Calculated properties

Compound, Symmetry, Case, Method, Remark, Binding energy (positive if they attract) [eV]
Cu, "Fm-3m, cubic", "C_i-H_i defect pair, 108-site cell, pair separation 4.38 Å, no common host neighbours, C with 6 and H with 6 Cu neighbours", PBEsol on rescaled r2SCAN geometries, not checked against measurements, 0.007